DFT results

- orthorhombic ZrAl (space group Cmcm), Al antisite on the Zr site: r2SCAN + dilute-defect thermodynamics (remark: not checked against measurements) effective formation energy at low temperature (stoichiometric crystal) 1.34 eV
- α-PbO2-type TiO2 with 2 Y substituted for Ti and 1 O vacancy per 12 formula units, lowest arrangement found, stress-free, space group P1: r2SCAN+rVV10 (remark: not checked against measurements; the α-PbO2-type cell is partly reconstructed; the α-PbO2-type cell's phonons weren't tested) shortest lattice constant 4.645 Å, middle lattice constant 5.035 Å, longest lattice constant 5.580 Å, volume per formula unit 32.58 Å³, largest displacement from an ideal site 0.72 Å
- slab model of the monoclinic HfO2 (111) surface (P21/c, free-standing, 5 cation layers), with 4 HF taken up on each face per 49 Å² cell: r2SCAN+rVV10 (remark: not checked against measurements) mean cation Bader charge in cation layer 1 (counted from the surface, mean of both faces) 2.69 e, mean cation Bader charge in cation layer 2 (counted from the surface, mean of both faces) 2.65 e, mean cation Bader charge in cation layer 3 (counted from the surface, mean of both faces) 2.66 e
- Ag (space group Fm-3m), Pd on Ag's site: RPBE (remark: the same calculation in PBEsol missed its lab check) relaxation volume -3.9 Å³, slope of the formation energy with tensile biaxial strain in the (111) plane 21 meV/%, slope of the formation energy with tensile strain under uniaxial stress along [100] 3 meV/%